DFT results

r2SCAN predicts that EuTa2S6 in No. 139 (remark: the magnetic order is undecided) has a net magnetic moment of 0.7 μB/atom.

r2SCAN gives Li2Ag5F12 in P-1 a net magnetic moment of 0.0 μB/atom.

r2SCAN gives Sr2Ca2MnTiGe2O12 in No. 1 a net magnetic moment of 0.0 μB/atom.

r2SCAN+U+rVV10 predicts that CoMoTeO6 in P21212 has a net magnetic moment of 0.0 μB/atom.

r2SCAN gives Co3Ge in P63/mmc (remark: the magnetic order is undecided) a net magnetic moment of 1.1 μB/atom.

r2SCAN predicts that Sc16RuGa6Al9 in No. 225 has a net magnetic moment of 0.0 μB/atom.

r2SCAN gives BaMg2Sc2N4 in C2/m a net magnetic moment of 0.0 μB/atom.

r2SCAN predicts that Cr8Ga4CN3 in No. 194 has a net magnetic moment of 0.0 μB/atom.

r2SCAN gives LiV4TlC42S8 in No. 1 (remark: the magnetic order is undecided) a net magnetic moment of 0.1 μB/atom.

r2SCAN predicts that Sr3PtN2S2 in P-1 has a net magnetic moment of 0.0 μB/atom.

r2SCAN gives Al3MoO6 in No. 148 a net magnetic moment of 0.0 μB/atom.

PBEsol predicts that FeNb6O4 in No. 123 has a net magnetic moment of 0.0 μB/atom.

r2SCAN+rVV10 predicts that YSbSe4 in No. 8 has a net magnetic moment of 0.0 μB/atom.

r2SCAN predicts that YGe3N3 in No. 14 has a net magnetic moment of 0.0 μB/atom.

r2SCAN+rVV10 predicts that SnMoO3 in P-1 has a net magnetic moment of 0.0 μB/atom.

r2SCAN+U gives CuAuCrO5 in No. 62 a net magnetic moment of 0.0 μB/atom.